Formula & Space group & Functional & Result \\
\hline
KTlAgBr6 & No. 5 & r2SCAN+rVV10 shifted to the HSE06 gap & refractive index at 589 nm for light polarized at 34° to a 1.94; RI at 589 nm (along b) 2.41; index of refraction at 589 nm for light polarized 40° from the c-axis 2.68 \\
BaMnFeF7 & No. 14 & r2SCAN+U shifted to the HSE06 gap & refractive index at 589 nm for light polarized along a 1.63; RI (λ = 589 nm, ⊥ ab plane) 1.65; RI at 589 nm (along b) 1.66 \\